Computed values

[r2SCAN+rVV10] tetragonal Cs5InTe4 (space group P-42m): net magnetic moment μ = 0.00 μ_B/atom
[DFT-r2SCAN] SrYMgZr2N5 (space group P3m1), (11-20) surface: surface energy = 1.83 J/m2
[DFT-r2SCAN] cubic Ga4Nb (space group Im-3m): shear modulus = 36 GPa, E-modulus = 93 GPa
[DFT-r2SCAN] cubic Si3W4(110) surface (space group I-43d): surface energy = 2.25 J/m2
[r2SCAN+U] monoclinic Cs5Fe3Ni2O10 (space group C2): formation energy = -1.53 eV per atom
[DFT-r2SCAN] L10 NiPd: net magnetic moment μ = 0.60 μ_B/atom
[r2SCAN+rVV10] orthorhombic zirconium(IV) fluoride(021) surface (space group Cmcm) (remark: perhaps lowered by a distortion): surface energy = 0.31 J/m2
[r2SCAN+U, by a search for non-collinear orders] hexagonal CuMnO5Sc2 (space group P-6m2): net magnetisation with non-collinear spins allowed = 0.00 μB per formula unit